Simulation summary

ErZnF5 in No. 15 by DFT-HSE06 (remark: 4f levels left out) => calculated band gap 7.04 eV